Computed values

Compound  Symmetry  System  Theory  Result  experiment
LaInSi2  P-3m1  (11-20) in-plane biaxial strain of -1.5%  r2SCAN+SOC  electronic density of states near the Fermi level (within about 0.2 eV) 0.276 states/eV per atom; strain energy 4.128 meV/atom; average in-plane normal stress (+ tensile, − compressive) -1.872 GPa  -
Ga3AlN4  Pmm2  -  rVV10  theoretical energy gap 2.21 eV  Al0.25Ga0.75N (alloy, amorphous): optical gap = 4.1 eV (film, from transmission cutoff near 300 nm, UV-visible transmission)
LaCuO3  R-3c  +1.2% uniaxial strain along [0001]  PET-OMat-S (machine-learned potential)  strain energy 0.944 meV/atom; σ_uniaxial (tensile > 0) 2.117 GPa  -
Ca2SrBr6  P-62m  -  r2SCAN  volume per atom 28.5 Å^3/atom  -
HfSnS4  C2/m  -  r2SCAN+D3(BJ)  unit cell dimension a 12.11 angstrom; unit-cell edge length b 3.636 angstrom; cell parameter along the c axis 6.378 angstrom; volumetric mass density 5.097 g cm⁻³; average distance from each atom to its closest neighbor 2.544 angstrom; S–neighbour distance averaged over the 3 closest atoms 2.562 angstrom  -
RhCu2In  P4/mmm  -  HSE06  enthalpy of formation -0.28 eV per atom  -
BaZnCuSi  R3m  -  PBEsol  frequency of the lowest Γ-point optical mode (negative values denote imaginary frequencies) 83.79 cm-1; ab-plane electron-phonon resistivity at room temperature 40.51 μΩ·cm; phonon-limited resistivity along the c axis at room temperature 119.9 μΩ·cm; λep 0.934; electron MFP at room temperature 3.664 nm  -
Co2AlSi  Fm-3m  -  HSE06  enthalpy of formation -0.52 eV per atom  -